Computed values

We ran HSE06 hybrid DFT on Zr₅Sn₃Se (P6₃/mcm, no. 193) (cell and coordinates from the r²SCAN meta-GGA) and found that its ballistic conductance per area (across the (0001) plane) is 0.270 ×10¹⁵ S/m², its ballistic conductance per area (across the (10-10) plane) is 0.169 ×10¹⁵ S/m², its ballistic conductance per area (across the (11-20) plane) is 0.173 ×10¹⁵ S/m² and its ballistic conductance per area (across the (10-11) plane) is 0.239 ×10¹⁵ S/m².
When IrF4 adsorbed on Al/Ir-terminated IrAl(110) is calculated with RPBE//rev-vdW-DF2 (remark: the same calculation in rev-vdW-DF2 missed its lab check), the adsorption energy (negative if bound) is -3.60 eV and the formation energy (against Ir(s), HF(g) and H2(g)) is 0.76 eV.